First-principles data

According to PW6B95-D3(BJ)//ωB97X-D3(BJ), the gas-phase formation of In(OH)2F and HF from In(OH)F2 and H2O by protonolysis has a 298 K reaction enthalpy of 22.4 kJ/mol. According to r²SCAN-D4//PBE0-D3(BJ), the gas-phase reaction cyclo[C(CHCHO)CHCHCHCH] → cyclo[C(CHCO)CHCHCHCH] + H has a ΔH_298K of reaction of 282.9 kJ/mol. According to ωB97M-V//ωB97X-D3(BJ), Ti(CH3)Cl3 + AlCl3 → TiCl4 + Al(CH3)Cl2 (gas-phase ligand exchange) (remark: not checked against measurements) has a 298 K reaction enthalpy of -10.4 kJ/mol, a Gibbs free energy of the products relative to the reactants at 100 °C and 1 bar of -10.6 kJ/mol, a Gibbs free energy of the products relative to the reactants at 200 °C and 1 bar of -10.2 kJ/mol, a Gibbs free energy of the products relative to the reactants at 300 °C and 1 bar of -9.6 kJ/mol and a Gibbs free energy of the products relative to the reactants at 400 °C and 1 bar of -9.0 kJ/mol. At the PBE0-D3(BJ)//ωB97X-D3(BJ) level, the gas-phase formation of WOFI3 and HF from WOF2I2 and HI by protonolysis (remark: the same calculation in ωB97M-V missed its lab check on transition metals' reaction enthalpies) shows a 298 K reaction enthalpy of 27.1 kJ/mol.